Calculated properties

## Pd2AuIn (space group P4/mmm, tetragonal)
LDA results
volume: 16 Å³ per atom

## MgAgAlTe3 (space group Cm, monoclinic)
PET-OMat-S (machine-learned potential) results
K0: 38 GPa

## Cu2Al2SO3 (space group Cm, monoclinic)
GGA-PBEsol results
remark: without LO-TO splitting
top zone-centre optical mode: 637 cm⁻¹

## Sc2GaC (space group R3m)
r2SCAN+SOC results
density of states within about 0.2 eV of the Fermi energy: 0.464 states/eV per atom
average electron speed at the Fermi level: 3.409 10⁵ m/s